First-principles data

## LiCrTaO4 [Imma]
r2SCAN results
formation energy per atom: -2.5 eV per atom

## UAsS [P4/nmm]
PBE results
formation energy per atom: -1.1 eV per atom

## tavorite lithium iron hydroxyphosphate
r²SCAN+U results
formation energy per atom: -2.1 eV per atom

## U3Co3Sb4 [I-43d]
r2SCAN results
formation energy per atom: -0.5 eV per atom

## lithium metaborate [R-3m]
HSE06 results
formation energy per atom: -2.2 eV per atom
observed: LiBO2 (P21/c): formation enthalpy -243.4 kcal/mol (298 K, solution calorimetry)

## Th2Ru3Os2B4 [Fmmm]
r2SCAN results
formation energy per atom: -0.5 eV per atom

## Ce2CrN3 [Immm]
r2SCAN results
formation energy per atom: -1.5 eV per atom

## Tl3TaS4 [P63]
PBE results
formation energy per atom: -0.7 eV per atom

## Y2Be2O5 [Pc]
r2SCAN results
formation energy per atom: -3.3 eV per atom

## Ba12Cr10O25(BO3)2 [P-6m2]
r²SCAN+U results
formation energy per atom: -2.7 eV per atom

## Bi2MnFeO6 [Cm]
r²SCAN+U+rVV10 results
formation energy per atom: -1.6 eV per atom

## KNa2CuO2 [I4mm]
PBE results
formation energy per atom: -1.1 eV per atom

## MnSeI [C2/m]
r²SCAN+rVV10 results
formation energy per atom: -0.6 eV per atom

## KV4O10 [C2/m]
r²SCAN+U results
formation energy per atom: -2.4 eV per atom

## Al2SiO4F2 [Cm]
r2SCAN results
formation energy per atom: -3.4 eV per atom
observed: Al2SiO4F2 (fluor-topaz): formation enthalpy -737.2 kcal/mol

## FeZn3 [P63/mmc]
r2SCAN results
formation energy per atom: 0.0 eV per atom

## bismuth oxide [C2/m]
r²SCAN+rVV10 results
formation energy per atom: -1.3 eV per atom
observed: Bi2O3 (P21/c): formation enthalpy -137.1 kcal/mol (291 K)

## potassium borohydride [P42/nmc]
r2SCAN results
formation energy per atom: -0.5 eV per atom
observed: KBH4 (Fm-3m): formation enthalpy -227.4 kJ/mol (298 K)

## pseudo-hollandite TlCr5S8
r2SCAN results
formation energy per atom: -1.0 eV per atom

## BaRu4P4 [Cmmm]
r²SCAN+rVV10 results
formation energy per atom: -0.7 eV per atom

## LuCo2Si2 [I4/mmm]
r2SCAN results
formation energy per atom: -0.8 eV per atom

## LiTi2Cl6 [Fdd2]
PBE results
formation energy per atom: -1.6 eV per atom

## Ga2SiSe [I-42d]
PBE results
formation energy per atom: -0.3 eV per atom

## LiEuCl3 [Pnma]
r2SCAN results
formation energy per atom: -2.4 eV per atom